Simulation summary

Mo<sub>5</sub>IrAl<sub>2</sub> (P-4m2, no. 115) / SevenNet-0 (machine-learned potential) / shear modulus (Hill average) 75.62 GPa / Young's modulus (Hill average) 206.3 GPa / elastic constant C11 388.1 GPa / elastic constant C12 179.7 GPa / elastic constant C13 174.1 GPa / elastic constant C33 456.2 GPa
LaWO4 (Cmmm) / PET-OMat-S (machine-learned potential) / shear modulus (Hill average) 52.97 GPa / Young's modulus (Hill average) 142.6 GPa / Poisson's ratio (Hill average) 0.346 / longitudinal speed of sound in a polycrystal 5.620 km/s / transverse speed of sound in a polycrystal 2.726 km/s / elastic Debye temperature 369.7 K
YAgTeSe (Cmm2, no. 35) / PET-MAD-S 1.6 (machine-learned potential) / shear modulus (Hill average) 23.42 GPa / Young's modulus (Hill average) 60.50 GPa / highest zone-centre vibration of the computed cell 187.4 cm⁻¹ / energy of mixing from YAgSe2 and YAgTe2 in the P-421m structure 12.30 meV/atom / Poisson's ratio (Hill average) 0.292 / longitudinal speed of sound in a polycrystal 3.585 km/s
CuAlBr4 (I-4) / DFT (LDA) / shear modulus (Hill average) 10.47 GPa / Young's modulus (Hill average) 26.16 GPa / elastic constant C11 25.22 GPa / elastic constant C12 8.65 GPa / elastic constant C13 15.57 GPa